First-principles data

compound  case  method  remark  result
amorphous InGaZnO4 of low density (5.53 g/cm³)  Ga atom (bonded to 4 O; 2.51 Å from the defect) at an O vacancy holding two H (charge +2; as one H on metal and a hydroxyl; the missing O was bonded to 2 In and 1 Zn; nearest metals In at 2.1 Å, In at 2.1 Å, Zn at 2.6 Å, Zn at 3.6 Å and Zn at 3.6 Å)  LAK on r2SCAN geometries  such values missed their lab check; a learned potential made the glass  quadrupole coupling C_Q of ⁷¹Ga -18.1 MHz
Ga2O3 in the amorphous state  Ga atom (neighbours O at 1.85, 1.91, 1.93 and 2.06 Å; H at 1.63 Å; nearest metal Ga at 2.92 Å; 1.63 Å from the defect) at an O vacancy holding two H (charge +2; as one H on metal and a hydroxyl; the missing O was bonded to 3 Ga; nearest metals Ga at 1.8 Å, Ga at 1.9 Å, Ga at 2.2 Å, Ga at 2.8 Å and Ga at 2.9 Å)  LAK on r2SCAN geometries  such values missed their lab check; a learned potential made the glass  quadrupole coupling C_Q of ⁷¹Ga -11.6 MHz; field-gradient asymmetry η 0.44
non-crystalline In–Ga–Zn oxide with [In]:[Ga]:[Zn] = 2:2:1  Ga atom (bonded to 5 O at 1.84 to 2.11 Å), pristine, quenched model 5  HSE06 on r2SCAN geometries  such values missed their lab check; a learned potential made the glass; the sign means little, as η is near 1  quadrupole coupling C_Q of ⁷¹Ga 28.2 MHz
amorphous In-Ga oxide (In:Ga = 1:1)  Ga atom (bonded to 4 O at 1.80 to 1.89 Å) (the lower in coupling of 2 such), defect-free, quenched sample 4  HSE06 on r2SCAN geometries  such values missed their lab check; a learned potential made the glass  quadrupole coupling C_Q of ⁷¹Ga -16.9 MHz
amorphous In-Ga-Zn oxide (In:Ga:Zn = 2:1:1)  Ga atom (bonded to 6 O at 1.87 to 2.13 Å), defect-free, quenched sample 4  r2SCAN with semicore states  such values missed their lab check; a learned potential made the glass  quadrupole coupling C_Q of ⁷¹Ga -17.4 MHz
non-crystalline In–Ga–Zn oxide with [In]:[Ga]:[Zn] = 4:1:1  Ga atom (neighbours O at 1.88, 1.91, 1.92 and 1.99 Å; H at 1.72 Å; nearest metal In at 3.05 Å; 1.72 Å from the defect) at an O vacancy holding two H (charge 0; as two H on metals; the missing O was bonded to 2 In, 1 Ga and 1 Zn; nearest metals Ga at 2.0 Å, In at 2.4 Å, Zn at 2.4 Å, In at 2.5 Å and In at 3.2 Å)  r²SCAN  such values missed their lab check; a learned potential made the glass  quadrupole coupling C_Q of ⁷¹Ga -11.4 MHz; field-gradient asymmetry η 0.73
amorphous InGaO_x (In/Ga = 3/1)  Ga atom (bonded to 4 O at 1.81 to 1.98 Å), pristine, quenched model 3  HSE06 on r2SCAN geometries  such values missed their lab check; a learned potential made the glass  quadrupole coupling C_Q of ⁷¹Ga 23.3 MHz
non-crystalline In–Ga–Zn oxide with [In]:[Ga]:[Zn] = 1:4:1  Ga atom (bonded to 4 O; 3.92 Å from the defect) at an O vacancy holding one H (charge -1; as H on metal; the missing O was bonded to 1 In and 2 Ga; nearest metals Ga at 1.4 Å, In at 1.9 Å, Ga at 2.1 Å, In at 3.4 Å and Ga at 3.5 Å)  r²SCAN  such values missed their lab check; a learned potential made the glass; metals trap two of the electrons, and in HSE06 such forms are almost never as stable as charge +1  quadrupole coupling C_Q of ⁷¹Ga 13.6 MHz; field-gradient asymmetry η 0.69
non-crystalline In–Ga–Zn oxide with [In]:[Ga]:[Zn] = 1:3:2  Ga atom (bonded to 4 O; to 5 O without the defect; 3.41 Å from the defect) at interstitial H (charge -1; as a hydroxyl; nearest metals Ga at 2.4 Å, Zn at 2.5 Å, In at 3.1 Å, Ga at 3.4 Å and Zn at 3.7 Å)  LAK on r2SCAN geometries  such values missed their lab check; a learned potential made the glass; it may ionize in a larger cell; metals trap two of the electrons, and in HSE06 such forms are almost never as stable as charge +1  quadrupole coupling C_Q of ⁷¹Ga -20.1 MHz